DFT results

FeW2B2 in P4/mbm, (100) slab, B-terminated, with W beneath / DFT (r2SCAN) / work function φ: 4.8 eV
Sc3Sb2Se in Immm, (010) surface, ending in Sc3Sb2Se over Sc3Sb2Se / DFT (r2SCAN) / work function φ: 3.5 eV